gas-phase conversion of Co(CH2CHCH2)(CO)3 to CoI(CO)3 via protonolysis by HI with release of CH3CHCH2 by ωB97X-D3(BJ) → Co-I distance (new bond, first product) 2.45 Å, MBO of the newly formed Co–I bond in product 1 1.01, partial atomic charge (Hirshfeld) on Co in product 1 0.02 e, H–C internuclear separation for the new bond in the second-listed product 1.10 Å, Mayer bond order of the new H-C bond in the second product 0.96